| compound | system | theory | remark | result |
|---|---|---|---|---|
| amorphous InGaZnO4 (cooled at 270 K/ps) | O atom (bonded to 2 In and 1 Ga; 3.22 Å from the defect) at an O vacancy (charge 0; the missing O was bonded to 2 In and 1 Ga; nearest metals Ga at 1.6 Å, In at 1.7 Å, In at 2.5 Å, In at 3.5 Å and In at 3.5 Å) | r²SCAN | not checked against measurements; a learned potential made the glass; with the core hole its sign may differ | initial-state O 1s binding-energy shift (relative to its element's mean in the defect-free film) -0.13 eV; initial-state O 1s binding-energy shift (relative to the same atom without the defect) -0.10 eV |
| threefold-coordinated Ga atom with one dangling bond and three N neighbours, near the interface between SiO2 and the polar faces of GaN | 0.7 Å into the GaN from interface 1, the Ga face, (0001), of GaN against SiO2, total charge 0, reaction: Ga• + NH3 → Ga-NH2 + H | RPBE + transition-state theory with a kT/h prefactor | one path at one site in one model; the released atom ends up bonded, not free; not checked against measurements | log10 of the zero-point-corrected forward rate per second (at 125 °C) -1.2; log10 of the zero-point-corrected forward rate per second (at 400 °C) 4.8 |
| Al(CH3)3/Al3Sc(111) (Al/Sc termination, acac precoverage 2.5 × 10¹⁴ cm⁻²) | 2.03 nm² cell, acac: acetylacetonate | optB88-vdW//rev-vdW-DF2 | the same calculation in rev-vdW-DF2 missed its lab check on clean surfaces; the layer rearranges into a higher form than its reference, and a lower one may exist | adsorption energy (negative if bound) -0.97 eV |
| ligand redistribution MoOCl4(g) + AlH3(g) → MoH(O)Cl3(g) + AlH2Cl(g) | - | PBE0-D3(BJ)//ωB97X-D3(BJ) (ωB97X-V for some structures) | not checked against measurements | transition-state enthalpy at 298 K (relative to the separated reactants, singlet path, step 2 of 2) -93.0 kJ/mol |
| CH3C(CH2)NH2 adsorbed on Cu(111) | - | optB88-vdW//rev-vdW-DF2 | the same calculation in rev-vdW-DF2 missed its lab check on binding energies | harmonic free energy of adsorption at 10 Pa (200 °C) 0.33 eV; harmonic free energy of adsorption at 10 Pa (300 °C) 0.57 eV; harmonic free energy of adsorption at 10 Pa (400 °C) 0.81 eV |
| gaseous NHEt | name: ethylaminyl radical | ωB97M-V without VV10//ωB97X-D3(BJ) | not checked against measurements | mean static electronic polarizability 5.45 Å³ |
| Li single atom on pristine 1H-phase MoS2 monolayer, free-standing | relaxed adsorption geometry | r2SCAN+rVV10 | the spin state depends on the k-mesh | Hirshfeld moment of Li 0.00 μB; net spin moment 1 μB |
| a-InGaO (In:Ga = 1:1) | O atom (bonded to 1 In and 3 Ga; 3.75 Å from the defect) at interstitial H (charge +1; as a hydroxyl; nearest metals In at 2.7 Å, In at 2.7 Å, In at 2.7 Å, Ga at 3.0 Å and In at 3.3 Å) | r²SCAN | not checked against measurements; a learned potential made the glass; without the cell's charged background, about 0.2 eV higher per unit of positive charge; with the core hole its sign may differ | initial-state O 1s binding-energy shift (relative to its element's mean in the defect-free film) 0.25 eV; initial-state O 1s binding-energy shift (relative to the same atom without the defect) 0.16 eV |
| gas-phase reaction MoOCl4 + SiH3N(CH3)2 → MoO(N(CH3)2)Cl3 + SiH3Cl | - | r2SCAN-D4//ωB97X-D3(BJ) | not checked against measurements | reaction enthalpy at 298 K -78.9 kJ/mol |
| an O vacancy with added F near the interface of amorphous Al2O3 on amorphous InGaZn4O7 | 0.7 Å into the amorphous Al2O3 from interface 1 | r²SCAN | one site in one model; includes a wider rearrangement of the stack; not checked against measurements | binding energy (positive if bound) relative to a free F atom (charge +1 before and after) 6.86 eV |
| beta-Si3N4 | As_N, 1×10²⁰ cm⁻³ defects on 6h N sites, charge state +2, relaxed to As_i–V_N-like geometry, electron-phonon scattering not included | HSE06 (partly with r2SCAN force constants) + T-matrix and Boltzmann transport | the same calculation in r2SCAN missed its lab check on dopants that give free carriers; the defect's scattering is probably a little low; this method makes the pure crystal's conductivity far too high | mean phonon-defect scattering rate from the force-constant change alone (2 THz) 3.4 ns⁻¹; mean phonon-defect scattering rate from the force-constant change alone (3 THz) 43 ns⁻¹; mean phonon-defect scattering rate from the force-constant change alone (4 THz) 170 ns⁻¹; mean phonon-defect scattering rate from the force-constant change alone (6 THz) 190 ns⁻¹; mean phonon-defect scattering rate from the force-constant change alone (8 THz) 170 ns⁻¹; mean phonon-defect scattering rate from the force-constant change alone (12 THz) 200 ns⁻¹ |
| unfunctionalized TiN(100) | ordered monolayer of the thiol C6H6S (R-SH → RS* + ½ H2, R = phenyl), grafting density 4.48 molecules/nm², 2 per simulation cell | BEEF-vdW on rev-vdW-DF2 geometries | this kind of calculation missed its lab check; such changes were mostly too negative | change in work function on coating 0.73 eV |
| aqueous cleavage of the Si-N bond of Si(OPO(OH)2)(OH)2-NHSiH3 (a cluster model of nitride in phosphoric acid) by HF with H3O⁺ | reactants plus 3 explicit H2O, preformed etchant complex conc. 1 M, associative mechanism | r2SCAN-D4/SMD//B3LYP-D4 | this method missed its lab check; the change with temperature is unreliable; ωB97M-V's Si-N barriers are far below those from measured etch rates | log10 of the Eyring rate per bond in s⁻¹ (80 °C, 1 mol/L of preassociated etchant) 10.7 |
| (100)-oriented β-ZrF4 surface | ligand transfer F* + Al(CH3)3 → CH3* + AlF(CH3)2, which hands CH3 to a top Zr atom (originally bonded to 6 F), simulation cell with a 1.54 nm² cross-section parallel to the surface | transition-state theory on HSE06-D3(BJ)//r2SCAN+rVV10 | r2SCAN+rVV10 missed its lab check on barriers; a higher saddle may lie on the way; a lower path may exist; the products lie above the transition state | log10 of the rate constant of crossing the barrier in s⁻¹ (from the adsorbed state, 150 °C) 11.2; log10 of the rate constant of crossing the barrier in s⁻¹ (from the adsorbed state, 250 °C) 11.6; log10 of the rate constant of crossing the barrier in s⁻¹ (from the adsorbed state, 350 °C) 11.9 |
| monoclinic HfO2 | In_Hf, charge +1, spin 1, about C1 symmetry, nucleus: Hf with 7 O at 2.07 to 2.19 Å, 3.7 Å from the atom with the most spin | PBEsol on HSE06 geometries | a lower, rearranged state exists; the isotropic part lacks core polarization | isotropic ¹⁷⁷Hf hyperfine coupling a -9.30 MHz; axial ¹⁷⁷Hf hyperfine coupling b (A∥ = a + 2b) 0.26 MHz |
| gaseous Ge(OMe)3 | name: trimethoxogermanium | binary-encounter-Bethe (BEB) theory on Hartree-Fock orbitals with an ωB97M-V threshold | not checked against measurements | peak total electron-impact ionization cross section 15.4 Å²; electron energy at the peak of the ionization cross section 84 eV |
| the reaction Al(CH3CH(CH2)CH3)2(N(CH3)2)* → Al(CH3CH(CH2)CH3)(N(CH3)2)* + CH3CH(CH2)CH3* on Al-terminated γ-TiAl(110) | - | optB88-vdW//rev-vdW-DF2 | this method puts whole depositions too far uphill | reaction energy (each species adsorbed separately) -0.25 eV |
| Ti substituting for Si at the coincidence interface of C54 TiSi2(001) with Ta-terminated WC-type TaN(0001) | one antisite atom per 1.38 nm², matched at 7:19 surface cells, rotated by 4.2°, TaN strained by -1.2% and -1.8%, with a the shortest axis and c the longest | GGA-PBEsol | not checked against measurements; an idealized interface, with no sites tried inside the TaN; the antisite atom relaxes over 1 Å off that site | segregation energy from a substitutional site in bulk TiSi2 (negative if bound) (most stable site) -0.82 eV |
| SiCl adlayer on the Co(0001) surface | 0.85 nm² of surface per periodic cell | RPBE//rev-vdW-DF2 | not checked against measurements; the program warned about an electronic state | mean formation energy per adsorbate (8.2 per nm², against SiH4(g), HCl(g) and H2(g)) -1.25 eV |
| BH3 adsorption complex on OH-covered amorphous SiO2, with 4.1 OH groups/nm² | coverage 0.69 per nm², reacted: split into BH2 (on O) and H (on Si), 1 B-H bond opened | ωB97M-V//r2SCAN+rVV10 | the same calculation in r2SCAN+rVV10 missed its lab check; one small patch, and a learned potential made the glass; counts from the monomer, though the vapour can be largely dimers; the surface is metastable, as it has a lower form; other products may be lower | reactive adsorption energy from the gas (negative if exothermic) -1.31 eV |
| single O2 molecule on freestanding graphene with a pore formed by removing one six-carbon ring and substituting O for the 6 edge atoms | in its well within the opening | r2SCAN+rVV10 | - | distance of its centre of mass from the sheet's mid-plane 1.94 Å; lateral distance of its centre of mass from the defect's centre 0.43 Å; acute angle between the molecule's axis and the sheet's normal 52 degrees; Bader charge of the molecule 0.00 e; shortest distance from the molecule's O to the sheet's O 3.07 Å; O-O bond length in the molecule 1.224 Å |
| amorphous mixed oxide of indium, gallium and zinc in the atomic proportions 2:1:2 | In atom (bonded to 5 O; to 6 O without the defect; 2.50 Å from the defect) at an O vacancy (charge 0; the missing O was bonded to 3 In and 1 Ga; nearest metals Ga at 1.8 Å, In at 2.0 Å, In at 2.4 Å, In at 2.5 Å and Ga at 3.5 Å) | r²SCAN | such values missed their lab check, which had only other elements; a learned potential made the glass | quadrupole coupling C_Q of ¹¹⁵In -185 MHz; field-gradient asymmetry η 0.82 |
| HCOOH(ads) on bare cubic-phase TaN(100), distorted | molecular adsorption, coverage 0.65 nm⁻² | r2SCAN+rVV10 | the thin slab distorts; the surface is metastable, as it has a lower form; at best metastable, as a reacted form is lower in r2SCAN+rVV10 | deformation energy of the surface 0.62 eV; deformation energy of the adsorbate 2.65 eV; interaction energy of the deformed adsorbate and surface -5.14 eV; nonlocal dispersion term of the adsorption energy -0.28 eV; zero-point energy change on adsorption 0.06 eV; highest harmonic wavenumber of the adsorbate 3713 cm-1 |
| gaseous Pt(allyl)2 | name: bis(allyl)platinum | B2GP-PLYP-D3(BJ)//ωB97X-D3(BJ) | not checked against measurements; the ion is at best metastable | adiabatic electron affinity (the anion is rearranged) -0.19 eV; anion vertical detachment energy (the anion is rearranged) 0.29 eV |